Task: estimate the ωB97M-V//ωB97X-D3(BJ) result for the gas-phase dissociative electron attachment e⁻ + CoH2F → CoHF + H⁻ (remark: not checked against measurements; a ground state's spin is unsure; a species has a lower, rearranged form).
Answer: 0 K thermochemical limit for the reaction -0.07 eV